{"formula": "monoclinic Zn2Sn4Cd2O7N", "sg": "No. 8", "case": "middle pair", "xc": "r²SCAN+rVV10", "remark": "doubtful: the reference from which the result counts may be unsound", "interaction energy of the pair (negative for attraction) [eV]": -0.769}
{"formula": "monoclinic Mo4VTi7Zr4", "sg": "No. 12", "case": "far pair", "xc": "HSE06", "remark": "doubtful: it includes the strain energy of another functional's geometry", "interaction energy of the pair (negative for attraction) [eV]": -0.035}